DFT results

| Crystal | Case | Method | Remark | ¹⁷O C_Q [MHz] |
|---|---|---|---|---|
| InGaZnO4 (amorphous, low density, 5.24 g/cm³) | O atom (bonded to 3 In; 3.05 Å from the defect) at interstitial H (charge -1; as H on metal; nearest metals In at 1.7 Å, Ga at 2.7 Å, Zn at 3.0 Å, Zn at 3.3 Å and Ga at 3.5 Å) | HSE06 on r2SCAN geometries | such values missed their lab check; a learned potential made the glass; usually not the lowest form at this charge | 4.60 |